We ran r2SCAN with HSE06 band edges on Si on N's site in Ca4SiN4 (P21/c) (site 4e at 0.4 0.53 0.6) (remark: further charges may be stable) and found that its transition level ε(0/1-) measured from the VBM is 1.82 eV and its transition level ε(0/1-) measured down from the CBM is 0.64 eV.

We ran r2SCAN with HSE06 band edges on a Zr vacancy defect in Ba2Zr7O16 (#148) (site 18f at 0.0 0.37 0.88) and found that its transition level ε(0/1-) measured from the VBM is 1.89 eV and its transition level ε(0/1-) measured down from the CBM is 3.53 eV.

When Bi on Pb's site in PbTi3O7 (P21/m) is calculated with HSE06 (remark: further charges may be stable), the transition level ε(1+/0) measured from the VBM is 3.01 eV and the transition level ε(1+/0) measured down from the CBM is 0.30 eV.

We ran HSE06 on an O vacancy defect in orthorhombic cordierite Mg2Al4Si5O18 (site 16m at 0.08 0.06 0.15) and found that its transition level ε(2+/0) measured from the VBM is 3.06 eV and its transition level ε(2+/0) measured down from the CBM is 3.66 eV.

When O-site F in double perovskite La2ZnTiO6 (site 4e at 0.34 0.22 0.04) is calculated with HSE06 (remark: further charges may be stable), the transition level ε(1+/0) measured from the VBM is 3.82 eV and the transition level ε(1+/0) measured down from the CBM is 0.87 eV.

When Si on Al's site in Cu2Al2TeSe3 (C2) is calculated with r2SCAN with HSE06 band edges, the transition level ε(1+/0) measured from the VBM is 1.57 eV, the transition level ε(1+/0) measured down from the CBM is 0.51 eV, the transition level ε(0/1-) measured from the VBM is 1.65 eV and the transition level ε(0/1-) measured down from the CBM is 0.44 eV.

When a Ga vacancy defect in GaAl2As3 (#9) is calculated with HSE06, the transition level ε(1-/2-) measured from the VBM is 0.97 eV, the transition level ε(1-/2-) measured down from the CBM is 1.11 eV, the transition level ε(2-/3-) measured from the VBM is 1.28 eV and the transition level ε(2-/3-) measured down from the CBM is 0.79 eV.

We ran r2SCAN+rVV10 with HSE06 band edges on an I vacancy defect in PtI3 (#15) (site 8f at 0.13 0.43 0.14) and found that its transition level ε(1+/0) measured from the VBM is 0.20 eV, its transition level ε(1+/0) measured down from the CBM is 0.81 eV, its transition level ε(0/1-) measured from the VBM is 0.81 eV and its transition level ε(0/1-) measured down from the CBM is 0.20 eV.

When Zn-site Li in CdZn3O4 (#31) (site 4b at 0.25 0.34 0.5) is calculated with r2SCAN with HSE06 band edges, the transition level ε(0/1-) measured from the VBM is 0.14 eV and the transition level ε(0/1-) measured down from the CBM is 1.85 eV.

We ran HSE06 on Fe on Tb's site in TbBi2O4Br (P4/mmm) (remark: 4f levels left out) and found that its transition level ε(0/1-) measured from the VBM is 1.76 eV and its transition level ε(0/1-) measured down from the CBM is 0.52 eV.

We ran HSE06 on Te-site N in Cd3ZnTe4 (#121) and found that its transition level ε(0/1-) measured from the VBM is 0.06 eV and its transition level ε(0/1-) measured down from the CBM is 1.65 eV.

When a Li self-interstitial in LiBeP (#129) is calculated with HSE06, the transition level ε(1+/0) measured from the VBM is 1.75 eV and the transition level ε(1+/0) measured down from the CBM is 0.02 eV.

We ran HSE06 on H at an interstitial site in LaSbS2Br2 (#14) and found that its transition level ε(1+/1-) measured from the VBM is 1.79 eV and its transition level ε(1+/1-) measured down from the CBM is 1.20 eV.

When a pair made of an Al vacancy defect and O-site Cl in α-Al2O3 (#167) is calculated with HSE06 (remark: Cl_O–v_Al(+3) can rearrange into a lower defect; Cl_O–v_Al(+2) can rearrange into a lower defect; Cl_O–v_Al can rearrange into a lower defect), the transition level ε(3+/2+) measured from the VBM is 0.44 eV and the transition level ε(3+/2+) measured down from the CBM is 7.66 eV.

When a F vacancy defect in Ba5V3O12F (#176) is calculated with HSE06, the transition level ε(1+/0) measured from the VBM is 4.69 eV, the transition level ε(1+/0) measured down from the CBM is 0.99 eV, the transition level ε(0/1-) measured from the VBM is 5.56 eV and the transition level ε(0/1-) measured down from the CBM is 0.13 eV.

We ran DD-RSH-CAM on interstitial O in yavapaiite-type BaGe(PO4)2 (C2/m) and found that its transition level ε(1+/0) measured from the VBM is 3.19 eV, its transition level ε(1+/0) measured down from the CBM is 5.90 eV, its transition level ε(0/2-) measured from the VBM is 5.13 eV and its transition level ε(0/2-) measured down from the CBM is 3.96 eV.

We ran r2SCAN+rVV10 with HSE06 band edges on a Cd vacancy defect in Mg2CdSeS2 (#36) and found that its transition level ε(2+/0) measured from the VBM is 1.10 eV, its transition level ε(2+/0) measured down from the CBM is 2.33 eV, its transition level ε(0/1-) measured from the VBM is 1.23 eV, its transition level ε(0/1-) measured down from the CBM is 2.21 eV, its transition level ε(1-/2-) measured from the VBM is 1.68 eV and its transition level ε(1-/2-) measured down from the CBM is 1.76 eV.

We ran DD-RSH-CAM on a Ti self-interstitial in pyrochlore Tm2Ti2O7 (remark: 4f levels left out) and found that its transition level ε(4+/3+) measured from the VBM is 3.44 eV, its transition level ε(4+/3+) measured down from the CBM is 2.01 eV, its transition level ε(3+/2+) measured from the VBM is 4.10 eV, its transition level ε(3+/2+) measured down from the CBM is 1.35 eV, its transition level ε(2+/1+) measured from the VBM is 4.49 eV and its transition level ε(2+/1+) measured down from the CBM is 0.96 eV.

We ran r2SCAN with HSE06 band edges on O-site N in Li2Pt(IO3)6 (#143) (site 3d at 0.53 0.39 0.32) and found that its transition level ε(0/1-) measured from the VBM is 2.23 eV and its transition level ε(0/1-) measured down from the CBM is 1.31 eV.

We ran r2SCAN+rVV10 with HSE06 band edges on Hg-site Li in MgHg3S4 (#215) and found that its transition level ε(1+/1-) measured from the VBM is 0.29 eV and its transition level ε(1+/1-) measured down from the CBM is 1.07 eV.

We ran HSE06 on H at an interstitial site in CdSe (#186) and found that its transition level ε(1+/0) measured from the VBM is 1.54 eV and its transition level ε(1+/0) measured down from the CBM is 0.02 eV.

When a Sc self-interstitial in Lu3ScO6 (#148) is calculated with HSE06, the transition level ε(3+/2+) measured from the VBM is 4.05 eV, the transition level ε(3+/2+) measured down from the CBM is 1.90 eV, the transition level ε(2+/1+) measured from the VBM is 4.46 eV, the transition level ε(2+/1+) measured down from the CBM is 1.49 eV, the transition level ε(1+/0) measured from the VBM is 5.48 eV and the transition level ε(1+/0) measured down from the CBM is 0.48 eV.

When F on C's site next to a vacancy of Si in 4H-SiC (P63mc) is calculated with HSE06, the transition level ε(1-/2-) measured from the VBM is 2.71 eV, the transition level ε(1-/2-) measured down from the CBM is 0.43 eV, the transition level ε(2-/3-) measured from the VBM is 2.84 eV and the transition level ε(2-/3-) measured down from the CBM is 0.30 eV.

When a pair made of Y-site Hf and Y-site Hf in bixbyite Y2O3 is calculated with HSE06 (remark: at or just beyond a band edge in HSE06), the transition level ε(1-/2-) measured from the VBM is 5.80 eV and the transition level ε(1-/2-) measured down from the CBM is -0.14 eV.